Calculations on a sheet of PbHgTe2 (two layers, turned 180°, Te over Te) with DFT-HSE06 (remark: doubtful: the k-mesh, or the interpolation on it, may be too coarse) yield a calculated band gap of 0.86 eV.

Calculations on SbAsS2I2 (space group Pmc2_1, #26) (m/n superlattice, m = 2, n = 2) with GLLB-SC yield a calculated band gap of 2.47 eV.

Calculations on Mg2ZnCdO4 (space group P-4m2) (1 + 1 superlattice) with PBE0@PBE yield a calculated band gap of 3.72 eV.

Calculations on a sheet of BiSbSTe2 (two layers, turned 180°, Te over Te) with DFT (LDA) yield a calculated band gap of 0.57 eV.

Calculations on a sheet of cadmium(II) bromide with PBE+D3 yield a calculated band gap of 3.25 eV.

Calculations on rhombohedral perovskite BiAlO3 with HSE03 yield a calculated band gap of 3.75 eV.

With DFT-r2SCAN, we obtain for elemental antimony (space group P6/mmm, #191) a calculated band gap of 0.00 eV. Experiment gives Sb (amorphous) a band gap of 0.1 eV.

Calculations on a sheet of TiS2 with HSE03 yield a calculated band gap of 0.41 eV.